Computed values

- NbNiAl₂ (I4̄m2, No. 119), [100] axis strained uniaxially by +2%: WC DOS within ~0.2 eV of EF 0.863 states/eV per atom, mean magnitude of the group velocity on the Fermi surface 2.871 10⁵ m/s
- ordered WGe₀.₅Si₁.₅ (Cmmm, No. 65): SevenNet-0 (machine-learned potential) E_f -0.3 eV/atom